{"compound": "W2Si", "space_group": "I4/mcm, No. 140", "system": "Sn replacing Si (SnSi), 1 in 8", "method": "DFT-PBEsol", "density of states within about 0.4 eV of the Fermi level [states/eV per atom]": 0.596}
{"compound": "AgPt9Ta2", "space_group": "P4/mmm, No. 123", "method": "revTPSS", "density of states within about 0.4 eV of the Fermi level [states/eV per atom]": 0.426}
{"compound": "AlIn4ScN6", "space_group": "C2, No. 5", "system": "neutral Sc on the In site (ScIn) (site 4 of 4), 36-atom cell", "method": "DD-r²SCANH", "calculated widest gap near the Fermi level [eV]": 2.518, "calculated gap between filled and empty levels [eV]": 2.518}
{"compound": "(11-20) RaO surface", "space_group": "P6_3/mmc, No. 194", "system": "3.9 Å film", "method": "DFT-PBEsol", "electron affinity [eV]": 1.1}
{"compound": "(010) SbGaS2Te surface", "space_group": "Cc, No. 9", "system": "13.9 Å film", "method": "HISS", "electron affinity [eV]": 4.0}
{"compound": "HfCaLi2F8", "space_group": "I-4, No. 82", "system": "neutral interstitial H (H(i)), 24-atom cell, from the pure elements", "method": "DFT-HSE06", "formation energy [eV]": 2.9}
{"compound": "MgLi2SiSeS3", "space_group": "Cm", "method": "DFT-PBEsol", "remark": "doubtful", "electron effective mass [m_e]": 0.40}
{"compound": "HfZrNbVN4", "space_group": "P1", "method": "DFT-r2SCAN", "volume [Å³/atom]": 11}
{"compound": "Cd4ZnSTe4", "space_group": "R3m", "method": "Stillinger-Weber (force field)", "shear modulus (Hill average) [GPa]": 22.47, "Young's modulus (Hill average) [GPa]": 58.32, "elastic constant C11 [GPa]": 81.99, "elastic constant C12 [GPa]": 33.66, "elastic constant C13 [GPa]": 29.84, "elastic constant C33 [GPa]": 81.44}
{"compound": "(11-20) ordered Cd0.6Zn0.4S0.4Se0.6 surface", "space_group": "R3m, No. 160", "system": "6.1 Å film", "method": "DFT-PBEsol", "ionization potential [eV]": 5.8}
{"compound": "Pb5SSe4", "space_group": "P-1", "method": "GFN1-xTB (tight binding)", "volume [Å³/atom]": 25}
{"compound": "Ta2NiAl3", "space_group": "R-3m", "system": "Pb substituting for Al, 1 in 12", "method": "DFT-PBEsol", "density of states within about 0.4 eV of the Fermi level [states/eV per atom]": 0.501}
{"compound": "MnCaF5", "space_group": "C2/c, No. 15", "system": "Bi replacing Ca (BiCa), 1 in 4", "method": "DFT-r2SCAN", "remark": "not the ground state", "lattice constant a [Å]": 9.018, "lattice constant b [Å]": 6.669, "lattice constant c [Å]": 7.632, "mean distance from the doped site to its 7 nearest neighbours [Å]": 2.326, "change in volume per atom [%]": 2.559}
{"compound": "Ga2B5N6As", "space_group": "Cm, No. 8", "system": "Cd replacing Ga (CdGa) (3-fold site), 1 in 6", "method": "r²SCAN+SOC", "remark": "doubtful: it includes the strain energy of another functional's geometry", "substitution energy [eV]": 2.6}
{"compound": "(0001) AgPt surface", "space_group": "R-3m, No. 166", "system": "9.4 Å film", "method": "EAM (force field)", "surface energy [J/m2]": 0.7}
{"compound": "Y8Si5As", "space_group": "I-4, No. 82", "method": "DFT-HSE06", "density of states within about 0.4 eV of the Fermi level [states/eV per atom]": 0.540}
{"compound": "BaMgCuSe3", "space_group": "Cmcm", "method": "DFT-r2SCAN", "lattice constant a [Å]": 4.113, "lattice constant b [Å]": 13.57, "lattice constant c [Å]": 10.41}
{"compound": "SrAu8Ag3", "space_group": "Cm", "method": "r²SCAN+rVV10", "remark": "doubtful: it includes the strain energy of another functional's geometry", "formation energy [eV/atom]": -0.2}
{"compound": "Sn2Si5", "space_group": "C2/m, No. 12", "system": "Bi replacing Si (BiSi) (site 2 of 5), 1 in 30", "method": "DFT-r2SCAN", "remark": "doubtful", "net spin moment of the cell [μB]": 0.250, "largest spin moment on one atom [μB]": 0.029}
{"compound": "Ga4CoRu3La2", "space_group": "C222, No. 21", "system": "Ir replacing Ru (IrRu) (site 2 of 3), 1 in 9", "method": "r²SCAN+SOC", "remark": "doubtful: the average over energy may be far from the value at the Fermi level itself, and can even change the other way", "density of states within about 0.4 eV of the Fermi level [states/eV per atom]": 0.599}
{"compound": "In3RuY", "space_group": "Pm-3m, No. 221", "system": "Pt replacing Ru (PtRu), 1 in 6", "method": "SOGGA", "remark": "doubtful: it includes the strain energy of another functional's geometry", "substitution energy [eV]": -1.1}
{"compound": "PdK2O2", "space_group": "Cmc2_1, No. 36", "system": "neutral Pd monovacancy (VPd), 30-atom cell", "method": "DD-r²SCANH", "calculated gap between filled and empty levels [eV]": 1.787, "net spin moment of the cell [μB]": 2, "largest spin moment on one atom [μB]": 0.421}
{"compound": "(101) V5S4 surface", "space_group": "I4/m, No. 87", "system": "8.8 Å film", "method": "DFT-HSE06", "calculated band gap [eV]": 0.0}
{"compound": "(110) wolframite-type TaScO4 surface", "system": "11.0 Å film", "method": "DFT (LDA)", "ionization potential [eV]": 6.7}